{"formula": "ordered Mo₀.₅W₀.₅S₂", "sg": "P6̄m2", "case": "+1% (0001) biaxial strain", "xc": "PBE+D3(BJ)", "a-axis length [Å]": 3.183, "unit cell dimension c [Å]": 12.08, "ρ [g/cm³]": 6.393, "mean distance to the closest neighbouring atom [Å]": 2.410, "smallest first-neighbour distance of tungsten [Å]": 2.414, "longest W bond length in the first coordination shell [Å]": 2.414}
{"formula": "BiNbSe4", "sg": "P-6m2", "case": "-3.6% biaxial strain in the (0001) plane", "xc": "PBE+D3(BJ)", "a-axis length [Å]": 3.437, "unit cell dimension c [Å]": 13.41, "ρ [g/cm³]": 7.476, "mean distance to the closest neighbouring atom [Å]": 2.748, "smallest first-neighbour distance of selenium [Å]": 2.598, "longest Se bond length in the first coordination shell [Å]": 2.898}
{"formula": "yttrium orthoaluminate", "sg": "R3̄c", "xc": "PBEsol", "a-axis length [Å]": 5.257, "unit cell dimension c [Å]": 12.60, "ρ [g/cm³]": 5.417, "mean distance to the closest neighbouring atom [Å]": 1.956, "smallest first-neighbour distance of aluminum [Å]": 1.888, "longest Al bond length in the first coordination shell [Å]": 1.888, "experiment": "YAlO3 (perovskite, Pnma): density = 5.37 g/cm³ (single crystal)"}
{"formula": "GeSiCSn", "sg": "R3m", "case": "-1% strain applied along the [0001] axis", "xc": "PBEsol", "a-axis length [Å]": 3.731, "unit cell dimension c [Å]": 18.18, "ρ [g/cm³]": 5.262, "mean distance to the closest neighbouring atom [Å]": 2.089, "smallest first-neighbour distance of silicon [Å]": 1.883, "longest Si bond length in the first coordination shell [Å]": 1.883}
{"formula": "ordered In₀.₅Ga₁.₅O₃", "sg": "Cm", "case": "+2.25% strain applied along the [010] axis", "xc": "PBE", "a-axis length [Å]": 12.65, "b-axis length [Å]": 3.249, "unit cell dimension c [Å]": 6.005, "ρ [g/cm³]": 5.799, "mean distance to the closest neighbouring atom [Å]": 1.913, "smallest first-neighbour distance of oxygen [Å]": 1.844}
{"formula": "chromium tantalate", "sg": "Pmn2₁", "case": "AFM stacking of FM (001) layers", "xc": "PBEsol", "a-axis length [Å]": 3.038, "b-axis length [Å]": 9.755, "unit cell dimension c [Å]": 4.694, "ρ [g/cm³]": 7.088, "mean distance to the closest neighbouring atom [Å]": 1.907}
{"formula": "CoNiSi₄", "sg": "P4/mmm", "case": "-1.5% (001) biaxial strain", "xc": "PBEsol", "a-axis length [Å]": 3.718, "unit cell dimension c [Å]": 5.423, "ρ [g/cm³]": 5.095, "mean distance to the closest neighbouring atom [Å]": 2.291, "smallest first-neighbour distance of cobalt [Å]": 2.286, "longest Co bond length in the first coordination shell [Å]": 2.286}
{"formula": "MgPt", "sg": "P213", "xc": "PBEsol", "a-axis length [Å]": 5.028, "ρ [g/cm³]": 11.47, "mean distance to the closest neighbouring atom [Å]": 2.634, "experiment": "a = 4.863 Å (FeSi type (B20))"}